{"compound": "CH3O(ads) on Ru(0001) at a preadsorbed DMBD coverage of 1.3 nm⁻²", "system": "1.59 nm² cell, dmbd: 2,3-dimethylbutadiene", "method": "r2SCAN+rVV10//rev-vdW-DF2", "remark": "the same calculation in rev-vdW-DF2 missed its lab check on clean surfaces; the clean surface's cell may differ in width", "change in adsorbate binding energy from the clean surface (positive = weakened, negative = strengthened) [eV]": 0.15}